DFT results

Task: estimate the r²SCAN+D3(BJ) result for neutral interstitial oxygen in monoclinic ordered Sn₀.₇₅Ge₀.₂₅O₂ (Cm) (supercell size: 36 atoms, reference: pure elements).
Answer: E_form 1.53 eV

Q: What does r2SCAN give for a neutral tin vacancy (next to 1 Ge, 1 Si and 2 Sn) in monoclinic Sn₃Ge₂Si₇ (Cm) (supercell size: 36 atoms, reference: pure elements)?
A: The E_form is 1.06 eV.

Task: estimate the WC result for a neutral polonium vacancy (1-fold site) in triclinic PoS (P1) (supercell size: 24 atoms, chemical potential limit: S-rich) (remark: doubtful: it includes the strain energy of another functional's geometry).
Answer: E_form 1.23 eV

Q: What does r2SCAN give for a neutral palladium vacancy in trigonal ScPd₂AgGa₂ (P3̄m1) (supercell size: 36 atoms, reference: pure elements)?
A: The E_form is 1.73 eV.

Q: What does r2SCAN give for neutral platinum on the silver site in tetragonal Zr₄PtAg (P4/mmm) (supercell size: 24 atoms, reference: pure elements)?
A: The E_form is -1.88 eV.

Task: estimate the LDA result for neutral selenium on the molybdenum site in rhombohedral ordered W₀.₅Mo₀.₅Se₂ (R3m) (supercell size: 24 atoms, reference: pure elements) (remark: doubtful: it includes the strain energy of another functional's geometry).
Answer: E_form 4.91 eV

Q: What does SCAN+rVV10 give for a neutral F interstitial in MgZn5O6 (Pm) (24-atom cell, from the pure elements) (remark: doubtful: it includes the strain energy of another functional's geometry)?
A: The E_form is -0.37 eV.

Task: estimate the r2SCAN result for a neutral Ru-on-Se antisite (site 1 of 4) in Ta3RuSe8 (Cm) (24-atom cell, from the pure elements) (remark: doubtful: it includes the strain energy of another functional's geometry).
Answer: E_form 4.03 eV

Task: estimate the r²SCAN-L result for a neutral nickel vacancy (site 1 of 4) in rhombohedral Ca₃LaNi₈ (R3m) (supercell size: 36 atoms, reference: pure elements) (remark: doubtful: it includes the strain energy of another functional's geometry).
Answer: E_form 1.31 eV

Task: estimate the SevenNet-0 (machine-learned potential) result for neutral zinc on the magnesium site in rhombohedral ordered CaMg₁.₅Zn₀.₅ (R3̄m) (supercell size: 24 atoms, reference: pure elements).
Answer: E_form -0.16 eV

Q: What does r²SCAN+SOC give for neutral indium on the yttrium site (8-fold site) in tetragonal Y₃ScIn₄ (P4/mmm) (supercell size: 32 atoms, reference: pure elements) (remark: doubtful: it includes the strain energy of another functional's geometry)?
A: The E_form is 1.22 eV.

Task: estimate the MACE-MPA-0 (machine-learned potential) result for a neutral Li interstitial in Pb6SSe4Te (P1) (36-atom cell, from the pure elements).
Answer: E_form -0.86 eV